Task: estimate the PBEsol on HSE06 geometries result for an Al-on-Hf substitution next to a Nb-on-Hf substitution (Al(Hf)–Nb(Hf)) in m-hafnia (charge +1, spin 1/2, about C1 symmetry, nucleus: Nb with 7 O at 1.94 to 2.27 Å, part of the defect, 4.04 Å from the atom with the most spin) (remark: a lower, rearranged state exists).
Answer: ∫(ρ↑ − ρ↓) dV over the atom's Voronoi cell -0.001 electrons